Computed values

1. NbW7C8 (#225): PBEsol formation energy 0.09 eV per atom